Computed values

When Ba2SrSn3O9 (P2/m) (on the lattice of Ba2SrTi3O9) is calculated with vdW-DF-cx, the conduction-band effective mass is 0.23 m_0. We ran MACE-MPA-0 (machine-learned potential) on stannite-type CZTSe (+1.5% biaxial strain in the (001) plane) and found that its energy difference ΔE with respect to the unstrained lattice is 1.958 meV atom⁻¹ and its average in-plane stress (σxx + σyy)/2 (tensile > 0) is 0.866 GPa. We ran DFT (PBE) on InGaAl2P4 (Cm) (remark: doubtful) and found that its conduction-band effective mass is 0.34 m_0. When zinc-blende CdSe (F-43m) is calculated with MACE-MPA-0 (machine-learned potential) (remark: without LO-TO splitting), the highest Γ-point phonon frequency is 146 1/cm. When it is measured, the zone-centre TO phonon is 169 cm⁻¹ (zincblende, 300 K). We ran r2SCAN meta-GGA on half-Heusler NbCoSb and found that its minimum optical phonon frequency ω_min at the Γ point (imaginary modes negative) is 195.0 1/cm. We ran DFT (PBE) on Mg2GeSiO6 (R3, #146) and found that its hole effective mass (harmonic mean over directions) is 2.292 m_0. When yttrium scandium indium nitride (YSc2In2N5) (Cm, #8) is calculated with MACE-MPA-0 (machine-learned potential), the volume is 12.8 Å³/atom. When Pb2SiC2 (R3m, #160) is calculated with r2SCAN meta-GGA (remark: doubtful: it includes the strain energy of another functional's geometry), the ΔEf is 1.38 eV per atom. When silver selenide (Ag2Se) (Pn-3m, #224) is calculated with DFT (PBE), the isotropic Poisson ratio (VRH) is 0.489, the longitudinal sound speed in the polycrystalline material is 2.637 km s⁻¹, the shear sound speed (polycrystalline) is 0.387 km s⁻¹ and the Debye temperature (elastic) is 41.61 K. In the lab, Ag2Se (P212121) shows a Debye temperature of 141 K (298 K). When tungsten molybdenum selenide (W3MoSe8) (Pmm2, #25) (at 6 GPa) is calculated with GFN1-xTB (tight binding), the volume is 17.5 Å³/atom. When cadmium manganese telluride (CdMnTe2) (I-42d, #122) is calculated with SevenNet-0 (machine-learned potential), the volume is 34.1 Å³/atom. We ran DFT (PBEsol) on a two-dimensional structure of hafnium tin selenide (HfSn2Se6) (-0.75% biaxial strain in its plane) and found that its electron affinity χ is 5.51 eV.